Simulation summary

Crystal, System, Method, Remark, Result
1L WSe2 covered by amorphous HfO2, O atom (bonded to 3 Hf at 1.97 to 2.20 Å; 5.0 Å from the defect's centre; 3.3 Å into the amorphous HfO2 from the interface) at a Se vacancy with added 2 F (charge -2; 1.2 Å into the monolayer WSe2 from the interface) in a stack, PBEsol ΔSCF on HSE06+D3(BJ) geometries, atoms' shifts narrowly missed their lab check; one small model of the interface, "ΔBE (O 1s, same atom, with defect minus without) -0.72 eV; initial-state part of the defect-induced O 1s BE shift (same atom, with vs. without the defect) -0.78 eV; final-state (screening) contribution to the O 1s binding energy shift relative to the same atom in the defect-free structure 0.06 eV"
Al2O3 on the Ga-terminated (001) face of GaAs, "O atom (bonded to 1 Ga at 1.81 Å, 1 Al at 1.83 Å and 1 Mg at 1.94 Å; bonded to the added Mg; 0.3 Å into the amorphous Al2O3 from the interface) at a Ga dangling bond (backed by two As and one O) with Mg in place of the Ga (charge +2; 0.2 Å into the amorphous Al2O3 from the interface) in a stack", PBEsol ΔSCF on HSE06 geometries, atoms' shifts narrowly missed their lab check; one small model of the interface; includes a wider rearrangement of the stack; atoms move off their sites; the defect has rebonded away from its first site, "O 1s core-level shift with respect to the mean binding energy in the interior of a-Al2O3 without the defect -0.78 eV; initial-state part of ΔE_B(O 1s) w.r.t. the mean E_B of interior sites in amorphous Al2O3 with the defect absent 0.02 eV; O 1s CLS, screening part (ref. mean line inside defect-free a-Al2O3) -0.80 eV"
HfO2/SiO2 dielectric stack on the (001) surface of Si0.5Ge0.5 constrained in plane to the Si lattice constant, O atom (bonded to 3 Hf at 1.95 to 2.23 Å; 0.1 Å into the amorphous SiO2 from the SiO2/HfO2 interface nearest the channel's lower face) in a stack, r2SCAN ΔSCF on HSE06 geometries, atoms' shifts narrowly missed their lab check; one small model of the interface; the alloy is an ordered stand-in; a final state kept from drawing electrons into an empty level, O 1s core-level shift relative to the mean binding energy inside the amorphous SiO2 on the channel's top face -1.17 eV
clean β-Si3N4(0001) slab, "O atom (bonded to C and Si, and to Si of the surface; O-C 1.45 Å, O-Si 1.99 Å, O-surface Si 1.65 Å) of intact adsorbed Si(OEt)4, coverage 0.67 per nm²", HSE06 ΔSCF on r2SCAN+rVV10 geometries, "not checked against measurements; the surface is metastable, as it has a lower form; partly dissociated, with a bond stretched by over 18%", ΔBE(O 1s) vs. O bonded to C and Si in TEOS(g) 0.98 eV
orthorhombic Hf0.5Zr0.5O2 sandwiched between W(001) electrodes with 6.0 additional O atoms/nm², "O atom (bonded to 1 Zr at 2.12 Å, 2 W at 2.15 to 2.17 Å and 1 La at 2.53 Å; bonded to the added La; 1.5 Å outside the electrode's outer plane that the polarization points towards) at La on Zr's site (2.7 Å into the orthorhombic Hf0.5Zr0.5O2 from the electrode's outer plane that the polarization points towards) in a stack", PBEsol ΔSCF on r2SCAN geometries, "atoms' shifts narrowly missed their lab check; one small model of the interface; the stack has a lower, rebuilt form; includes a wider rearrangement of the stack; the shift's zero is unsure by a few tenths of an eV", O 1s core-level shift vs. the average line 3–5.5 Å from the metal in pristine orthorhombic Hf0.5Zr0.5O2 0.04 eV; initial-state part of the O 1s shift (relative to the mean line 3 to 5.5 Å from the metal in the orthorhombic Hf0.5Zr0.5O2 without the defect) 0.67 eV; final-state (screening) part of the O 1s shift (relative to the mean line 3 to 5.5 Å from the metal in the orthorhombic Hf0.5Zr0.5O2 without the defect) -0.63 eV
(111)-oriented TiN with one NH on every N site of the next growth layer, "O atom (bonded to O, and to Ti of the surface; one of 2 alike) of intact adsorbed O3, coverage 1.08 per nm²", r2SCAN ΔSCF on r2SCAN+rVV10 geometries, "not checked against measurements; an idealized termination; at best metastable, as a reacted form is lower; a bond of the surface opens", "O 1s XPS BE shift (ref. O bonded to O in O3 gas, adsorbate-free surface WF added) -8.07 eV; O 1s BE shift due to initial-state effects (reference: O attached to one O in an isolated O3 molecule, after addition of the work function of the surface without adsorbate) -4.07 eV; final-state contribution ΔE_final to the O 1s BE shift from O bonded to a neighboring O in gaseous O3 (vacuum-referenced by adding the adsorbate-free surface's work function) -4.00 eV"
monoclinic Ga2O3, "Pd dopant on a Ga site, charge +1, on the Ga site with 6 O at 1.94 to 2.07 Å, atom: O with 2 Ga at 1.86 to 1.97 Å and 1 Pd at 1.99 Å, 2.0 Å from the defect", r2SCAN ΔSCF, such values missed their lab check, "oxygen 1s core-electron binding energy minus its value at the same site in the defect-free lattice 0.59 eV; O 1s core-level binding energy shift relative to the average over O sites in the perfect crystal 0.37 eV; O 1s BE shift due to initial-state effects, relative to the same lattice site in the pristine bulk 1.13 eV; final-state relaxation contribution to the O 1s BE shift from the perfect-lattice value at the same site -0.54 eV"
bare monoclinic HfO2(001), "O atom (bonded to H and C, and to Hf of the surface; donating an H bond to O) of intact adsorbed HCOOH, coverage 0.95 per nm²", HSE06 ΔSCF on r2SCAN+rVV10 geometries, "not checked against measurements; the surface is metastable, as it has a lower form; at best metastable, as a reacted form is lower; a bond of the surface opens", ΔBE(O 1s) vs. O bonded to H and C in HCOOH(g) -1.83 eV
"chlorinated α-Al2O3(0001), with 5.1 terminal Cl and 5.1 bridging OH per nm²", "O atom (in C9H21O3Ti; bonded to C and Ti) of the adsorbed product of the step O-H* + Ti(OiPr)4 → O-Ti(OiPr)3* + iPrOH, coverage 0.73 per nm²", PBEsol ΔSCF on r2SCAN+rVV10 geometries, not checked against measurements; the product may have lower forms, O 1s XPS binding-energy shift w.r.t. O bonded to C and Ti in gas-phase Ti[OCH(CH3)2]4 2.06 eV
amorphous In-Ga-O with In:Ga = 1:1, "O atom (neighbours Ga at 1.94 Å (which has 5 O), Ga at 2.09 Å (6 O), In at 2.22 Å (5 O), In at 2.24 Å (6 O)), defect-free, quenched sample 5", r2SCAN ΔSCF, not checked against measurements; a learned potential made the glass, ΔE_B(O 1s) with respect to the pristine-film O average 0.33 eV
amorphous In-Zn-O with In:Zn = 1:3, "O atom (of a hydroxyl; neighbours Zn at 2.07 Å (which has 4 O), In at 2.22 Å (6 O), In at 2.35 Å (6 O); H at 0.974 Å; 0.97 Å from the defect) at interstitial H (charge +1; as a hydroxyl; nearest metals Zn at 2.4 Å, In at 2.5 Å, Zn at 2.5 Å, In at 2.6 Å and Zn at 3.0 Å)", LAK ΔSCF on r2SCAN geometries, "a learned potential made the glass; without the cell's charged background, about 0.2 eV higher per unit of positive charge", ΔE_B(O 1s) with respect to the pristine-film O average 2.22 eV
amorphous In-Ga-O with In:Ga = 2:1, "O atom (neighbours Ga at 1.98 Å (which has 5 O), In at 2.14 Å (5 O), In at 2.18 Å (6 O), In at 2.27 Å (6 O)), defect-free, quenched sample 8", HSE06 ΔSCF on r2SCAN geometries, not checked against measurements; a learned potential made the glass, ΔE_B(O 1s) with respect to the pristine-film O average -0.17 eV
layer of (100)-oriented o-Hf0.5Zr0.5O2 with an amorphous SiO2 underlayer, O atom (bonded to 1 Si at 1.60 Å and 1 Hf at 2.00 Å with an angle of 127°; 2.9 Å from the defect's centre; 1.2 Å into the amorphous SiO2 from the interface) at an O vacancy with added N (charge -1; 0.8 Å into the orthorhombic Hf0.5Zr0.5O2 from the interface) in a stack, PBEsol ΔSCF on HSE06 geometries, atoms' shifts narrowly missed their lab check; one small model of the interface; the alloy is an ordered stand-in; includes this model's interface dipole, O 1s BE shift with respect to the mean line of pristine o-Hf0.5Zr0.5O2 -0.17 eV; initial-state component of the O 1s BE shift with respect to the mean line in undefected orthorhombic Hf0.5Zr0.5O2 -0.98 eV; final-state relaxation contribution to the O 1s binding energy shift relative to the average for atoms inside pristine orthorhombic Hf0.5Zr0.5O2 0.81 eV
amorphous In-Ga-Zn oxide (In:Ga:Zn = 5:1:6), "O atom (of a hydroxyl; neighbours Zn at 1.99 Å (which has 4 O), Zn at 1.99 Å (4 O), In at 2.49 Å (4 O); H at 0.971 Å; 0.97 Å from the defect) at interstitial H (charge -1; as a hydroxyl; nearest metals Zn at 2.4 Å, Zn at 2.4 Å, In at 2.6 Å, In at 2.7 Å and Ga at 3.1 Å)", LAK ΔSCF on r2SCAN geometries, "a learned potential made the glass; it may ionize in a larger cell; metals trap two of the electrons, and in HSE06 such forms are almost never as stable as charge +1; without the cell's charged background, about 0.2 eV higher per unit of positive charge", ΔE_B(O 1s) with respect to the pristine-film O average 1.67 eV
amorphous Ga-Zn-O with Ga:Zn = 1:1, "O atom (neighbours Ga at 1.84 Å (which has 3 O), Ga at 1.90 Å (4 O), Zn at 1.96 Å (4 O); 2.84 Å from the defect) at an O vacancy holding one H (charge +1; as H on metal; the missing O was bonded to 1 Ga and 3 Zn; nearest metals Ga at 1.9 Å, Zn at 2.1 Å, Zn at 2.7 Å, Ga at 2.8 Å and Zn at 3.1 Å)", LAK ΔSCF on r2SCAN geometries, "not checked against measurements; a learned potential made the glass; without the cell's charged background, about 0.2 eV higher per unit of positive charge", ΔE_B(O 1s) with respect to the pristine-film O average 0.20 eV
amorphous Al2O3 on amorphous SiO2, O atom (bonded to 1 Si at 1.60 Å and 1 Al at 1.74 Å with an angle of 134°; 2.5 Å from the defect's centre; 1.2 Å into the amorphous SiO2 from the interface) at an O vacancy with added H (charge +1; 1.1 Å into the amorphous Al2O3 from the interface) in a stack, HSE06 ΔSCF, atoms' shifts narrowly missed their lab check; one small model of the interface, "ΔBE (O 1s, same atom, with defect minus without) 0.73 eV"